compound; case; functional; remark; BE(F 1s) relative to E_vac of the surface prior to adsorption (single-line experimental calibration) [eV]
amorphous SiO2 with 2.1 OSiMe3 and 2.1 OH per nm²; F atom (bonded to Si of the surface) of reacted MoF6 (split into CH3F5Mo (with CH3 from the slab, with no bond to the surface) and F (on Si)), coverage 0.69 per nm²; HSE06 ΔSCF on r2SCAN+rVV10 geometries; "its lab check passed, but had no case like this; one small patch, and a learned potential made the glass; the surface is metastable, as it has a lower form; other products may be lower"; 691.54
Si(100)-(2×1) with the dangling bond of every dimer atom saturated by one Cl; "F atom (bonded to Si of the surface; F-surface Si 1.60 Å) of reacted F2 (split into 2 × F (on Si)), coverage 0.85 per nm²"; PBEsol ΔSCF on r2SCAN+rVV10 geometries; other products may be lower; 690.97
bare α-Al2O3(0001); "F atom (bonded to Al of the surface; one of 3 alike) of reacted NF3 (split into NO (with O from the slab, with no bond to the surface) and 3 × F (on Al)), coverage 0.73 per nm²"; r2SCAN ΔSCF on r2SCAN+rVV10 geometries; "its lab check passed, but had no case like this; other products may be lower"; 689.37
amorphous HfO₂ surface with OH at an areal density of 6.7 nm⁻²; "F atom (bonded to C; one of 5 alike) of intact adsorbed hexafluoroacetylacetone (enol), coverage 0.84 per nm²"; PBEsol ΔSCF on r2SCAN+rVV10 geometries; "its lab check passed, but had no case like this; one small patch, and a learned potential made the glass; at best metastable, as a reacted form is lower; a bond of the surface opens"; 692.88